Q: What does r2SCAN give for BiInRb2Br5Cl (P1, No. 1)?
A: The conduction-band effective mass is 0.43 m0.

Q: What does rVV10 give for Ru(Ga) in Heusler GaMnCo2 (1 out of 8)?
A: The ΔE_sub is 1.5 eV.